Simulation summary

1. CdMgZnO3 (Cm, No. 8): PBE formation energy referenced to the Cm phases of CdZn2O3 and CdMg2O3 -3.345 meV/atom